With DFT-PBEsol, we obtain for VTa$_2$NbO$_8$ in Cmm2, no. 35 ((001) in-plane biaxial strain of +1%) a density of states within about 0.4 eV of the Fermi level of 0.392 states/eV per atom, a spin polarisation near the Fermi level of 28.47 %, a largest spin moment on one atom of 1.960 μB, an energy relative to the unstrained cell of 2.410 meV/atom and a mean in-plane stress, positive in tension of 3.494 GPa.